At the r2SCAN+rVV10 level, Cs3Sn2I5Cl2 in I4/mmm shows a field gradient Vzz (Sn) of -0.169 ×10²¹ V/m², a field gradient's asymmetry (Sn) of 0.00, a field gradient Vzz (Cl) of 7.51 ×10²¹ V/m², a field gradient's asymmetry (Cl) of 0.00, a quadrupole coupling size (Cl) of 14.8 MHz and a highest NQR line (Cl) of 7.41 MHz.
According to r2SCAN+rVV10, germanium(II) oxide in I4/m, tetragonal has a field gradient Vzz (Ge) of -14.6 ×10²¹ V/m², a field gradient's asymmetry (Ge) of 0.22, a quadrupole coupling size (Ge) of 69.3 MHz, a highest NQR line (Ge) of 11.5 MHz, a field gradient Vzz (O) of -9.60 ×10²¹ V/m² and a field gradient's asymmetry (O) of 0.27.
According to DFT-r2SCAN, Zr2AlSn3 in Amm2 has a field gradient Vzz (Al) of -1.57 ×10²¹ V/m², a field gradient's asymmetry (Al) of 0.06, a quadrupole coupling size (Al) of 5.58 MHz and a highest NQR line (Al) of 1.67 MHz.
According to DFT-r2SCAN, Sc2Mg2Ag3 in R-3m, rhombohedral has a field gradient Vzz (Sc) of 3.09 ×10²¹ V/m², a field gradient's asymmetry (Sc) of 0.00, a quadrupole coupling size (Sc) of 16.4 MHz, a highest NQR line (Sc) of 3.52 MHz, a field gradient Vzz (Mg) of -0.96 ×10²¹ V/m² and a field gradient's asymmetry (Mg) of 0.00.
At the r2SCAN+rVV10 level, Ta2PdS5 in Cmcm shows a field gradient Vzz (Ta) of 7.00 ×10²¹ V/m², a field gradient's asymmetry (Ta) of 0.86, a quadrupole coupling size (Ta) of 537 MHz and a highest NQR line (Ta) of 106 MHz.
According to DFT-r2SCAN, Na2Mn2SnS6 in C2/m has a field gradient Vzz (Na) of -0.69 ×10²¹ V/m², a field gradient's asymmetry (Na) of 0.88, a quadrupole coupling size (Na) of 1.75 MHz, a highest NQR line (Na) of 0.980 MHz, a field gradient Vzz (Mn) of 0.91 ×10²¹ V/m² and a field gradient's asymmetry (Mn) of 0.17.
At the r2SCAN+rVV10 level, La4SiSe2S in P2/m, monoclinic shows a field gradient Vzz (Si) of 0.23 ×10²¹ V/m², a field gradient's asymmetry (Si) of 0.25, a field gradient Vzz (S) of -1.03 ×10²¹ V/m², a field gradient's asymmetry (S) of 0.28, a quadrupole coupling size (S) of 1.72 MHz and a highest NQR line (S) of 0.872 MHz.
At the DFT-r2SCAN level, BaCuO2(O2) in P-1, triclinic shows a field gradient Vzz (Ba) of 12.3 ×10²¹ V/m², a field gradient's asymmetry (Ba) of 0.80, a quadrupole coupling size (Ba) of 70.3 MHz, a highest NQR line (Ba) of 38.7 MHz, a field gradient Vzz (Cu) of -9.69 ×10²¹ V/m² and a field gradient's asymmetry (Cu) of 0.82.
According to DFT-r2SCAN, Y2Pd15Ag2 in R-3m, rhombohedral has a field gradient Vzz (Y) of 6.39 ×10²¹ V/m², a field gradient's asymmetry (Y) of 0.00, a field gradient Vzz (Ag) of 5.70 ×10²¹ V/m² and a field gradient's asymmetry (Ag) of 0.00.
According to DFT-r2SCAN, BaTaS3 in Pm-3m has a field gradient Vzz (Ba) of 0.00 ×10²¹ V/m², a field gradient Vzz (Ta) of 0.00 ×10²¹ V/m², a field gradient Vzz (S) of 2.91 ×10²¹ V/m², a field gradient's asymmetry (S) of 0.00, a quadrupole coupling size (S) of 4.88 MHz and a highest NQR line (S) of 2.44 MHz.
At the DFT-r2SCAN level, CaRh2Cu4 in I4/mmm, tetragonal shows a field gradient Vzz (Cu) of -4.35 ×10²¹ V/m², a field gradient's asymmetry (Cu) of 0.78, a quadrupole coupling size (Cu) of 23.1 MHz and a highest NQR line (Cu) of 12.7 MHz.
At the DFT-r2SCAN level, Y4ZnAl3 in Imm2 shows a field gradient Vzz (Zn) of 4.83 ×10²¹ V/m², a field gradient's asymmetry (Zn) of 0.10, a quadrupole coupling size (Zn) of 14.3 MHz and a highest NQR line (Zn) of 4.27 MHz.